{"compound": "clean (0001) surface of ruthenium in comparison with amorphous HfO2 bearing 6.7 OH per square nanometer", "system": "initial uptake of (cyclopentadienyl)tris(dimethylamido)hafnium after the inhibitor butylphosphonic acid (100 Pa; a full layer wherever it stays), precursor at 10 Pa", "method": "transition-state theory on r2SCAN+rVV10 (no better than guessing on published processes)", "remark": "this method missed its lab check on sticking probabilities; first steps on ideal surfaces, not a film's selectivity; one patch of a glass that a learned potential made; this approach missed its lab check on selectivity; uptake on HfO2 is rough; uptake on Ru(0001) may be too low", "decadic logarithm of the uptake rate ratio r(Ru(0001))/r(HfO2) at 150 °C": -72.3, "decadic logarithm of the uptake rate ratio r(Ru(0001))/r(HfO2) at 250 °C": -58.5}